DFT results

With PBEsol, we obtain for CuGa [P$\bar{6}$m2, #187] a G-modulus of 40 GPa and a modulus of elasticity of 107 GPa. Calculations on LuTa$_4$Re$_3$Os$_2$ [R$\bar{3}$m, #166] with RPA on RPBE's orbitals, for r2SCAN's lowest face yield a surface formation energy calculated within the random-phase approximation (RPA) of 2.76 J/m2. With r2SCAN, we obtain for Os$_2$Ga$_5$Si [Pc, #7] a volume per atom of 17 Å³/atom. Calculations on Na5InO4 [Pmmn] with r2SCAN yield a r2SCAN electronic dielectric constant of 2.92. Calculations on SrIr$_2$BeB [Fdd2, #43] with r2SCAN yield a total magnetic moment per atom of 0.0 μ_B/atom. With r2SCAN+rVV10, we obtain for CaIn$_2$S$_4$ [Pnma, #62] a total magnetic moment per atom of 0.0 μ_B/atom. Calculations on Ag$_3$Ge$_5$P$_6$ [I$\bar{4}$3m, #217] with r2SCAN yield a G-modulus of 41 GPa and a modulus of elasticity of 103 GPa. Calculations on Y$_8$ThC$_2$N$_4$F$_6$ [Cm, #8] with r2SCAN yield a surface energy weighted by Wulff facet area fractions of 0.57 J/m2, a largest {hkl} Wulff area fraction of 61 %, a flatness of the Wulff polyhedron of 3.84, a degree of elongation of the equilibrium particle shape of 1.08 and a nanoparticle formation energy (size 5 nm) of -2.460 eV per atom. With PBEsol, we obtain for a (213)-oriented surface of Rh$_2$TiSn [I4/mmm, #139] a γ$_{surf}$ of 1.9 J/m2. With r2SCAN+rVV10, we obtain for HfGe$_2$F$_8$ [C2/m, #12] a STH binding energy of 1.83 eV and a depth of the hole polaron level of 4.01 eV. With r2SCAN, we obtain for Ti$_6$TaPd$_9$ [P4/nmm, #129] an E$_f$ of -0.6 eV per atom. With r2SCAN, we obtain for Ba3Pt2ZnSi3 [P-62m] a G-modulus of 18 GPa and a modulus of elasticity of 50 GPa. Calculations on BiTiSbO$_6$ [P312, #149] with r2SCAN+rVV10 yield an electron DOS mass of 1.11 m₀, a density of states effective mass of holes m$_{dh}$ of 0.67 m₀, a minimum interband spacing to the next-higher band over near-edge electron states of 0.56 eV, a smallest principal value of the conduction-band effective mass tensor of 0.75 m₀, an electron effective mass in the heaviest direction of 3.51 m₀ and an abs(E$_c$↑ − E$_c$↓) of 0.00 eV. Calculations on a (2$\bar{1}$$\bar{1}$4)-oriented surface of Ta$_9$Nb$_7$C$_{12}$N$_6$ [P$\bar{3}$1m, #162] with r2SCAN yield a γ$_{surf}$ of 1.5 J/m2. With r2SCAN, we obtain for Zn8Ge6IrNbO24 [#2] a smallest principal value of the conduction-band effective mass tensor of 0.32 m₀, an electron effective mass in the heaviest direction of 0.46 m₀, a CB to CB+1 separation ΔE at the CBM k-point of 0.69 eV, a minimum interband spacing to the next-higher band over near-edge electron states of 0.59 eV, an abs(E$_c$↑ − E$_c$↓) of 0.00 eV and a smallest principal effective mass of holes of 4.04 m₀. Calculations on a (011)-oriented surface of NiCuSb$_2$ [Pmma, #51] with RPBE yield a RPBE E$_{ad}$(CO) of -0.68 eV. Calculations on defect chalcopyrite ZnGa2S4 [I-4] with r2SCAN yield a r2SCAN electronic dielectric constant of 5.50. Calculations on neutral $\mathrm{v_{Pt}}$ in Pt$_5$Ga$_3$ [Pbam, #55] (Pt-rich) with r2SCAN yield a defect formation energy of 0.7 eV. Calculations on U$_3$V$_2$O$_{11}$(SeO$_4$)$_3$ [C2, #5] with r2SCAN+rVV10 yield a volume per atom of 15 Å³/atom. With r2SCAN+rVV10, we obtain for Bi$_8$As$_{16}$O$_{35}$ [P1, #1] a mass density of 6.19 g/cm3, a formation energy with respect to competing phases of 34 meV/atom and a cohesive energy E$_c$ of 4.18 eV per atom. Calculations on KVO2(SeO3) [P21] with r2SCAN yield an E$_f$ of -1.8 eV per atom. Calculations on Nd$_3$Cu$_4$Ge$_4$ [Immm, #71] with r2SCAN (remark: 4f moments left out) yield a total magnetic moment per atom of 0.0 μ_B/atom. Calculations on NaLiZn$_2$As$_2$ [I$\bar{4}$2d, #122] with r2SCAN yield a shallow-donor binding energy in the hydrogenic effective-mass approximation of 2.4 meV, an a$_B$* of a hydrogen-like donor of 164.8 Å and a static permittivity ε$_s$ in the screened Coulomb potential of a point charge of 18.0. With the study of adsorption in BEEF-vdW (on RPBE's structures), we obtain for the (001) surface of RuPdAl2 [Pmma] a BEEF-vdW ensemble uncertainty in the H adsorption energy of 0.07 eV, a BEEF-vdW ensemble spread in ΔE$_{ads}$(CO) of 0.12 eV and a BEEF-vdW ensemble spread of the difference between the H* and CO* binding energies of 0.07 eV.